We ran r2SCAN on Hf2N2Te (space group Immm, #71) (elements: N and Te) and found that its energy of the cheapest swap of N and Te is 7.39 eV.